compound, system, method, remark, "lg(r_net / s⁻¹) per site, competing pathways excluded, T = 150 °C", "lg(r_net / s⁻¹) per site, competing pathways excluded, T = 250 °C", "lg(r_net / s⁻¹) per site, competing pathways excluded, T = 350 °C"
amorphous SiO2 surface bearing 4.1 OH groups per nm², "reaction O-H* + Ru(chd)(CO)3 → O-Ru(CO)3(chd·H)* (Ru(chd)(CO)3 = tricarbonyl(1,3-cyclohexadiene)ruthenium) at a full inhibitor layer of butylphosphonic acid (bound by BuPO3H2 + OH* → PC4H10O3* + H2O; 3.4 per nm²), less one molecule per cell,, surface cell area 1.45 nm², p = 10 Pa", transition-state theory on ωB97M-V//r2SCAN+rVV10, "not checked against measurements; one patch of a glass that a learned potential made; the product can fall back, so it assumes a further step that takes 1 s; the slab has a lower form; with estimated vibrations", -22.9, -19.3, -18.5